DFT results

According to SevenNet-l3i5 (machine-learned potential), orthorhombic RuCo₄NiCu₂ in Immm (remark: doubtful: the cell and its end members may not have kept one structure) has an excess enthalpy over a mechanical mixture of Immm RuNi₅Cu₂ and Immm RuCo₅Cu₂ of 1.408 meV atom⁻¹.